Calculated properties

Q: What does r²SCAN+U give for calcium iron gallium oxide (Ca2FeGaO5) (Pnma)?
A: The vibrational free energy (50 K) is 62 meV/atom, the vibrational free energy (100 K) is 60 meV/atom, the vibrational free energy (200 K) is 51 meV/atom, the vibrational free energy (298 K) is 34 meV/atom, the vibrational free energy (600 K) is -54 meV/atom and the vibrational free energy (1000 K) is -228 meV/atom.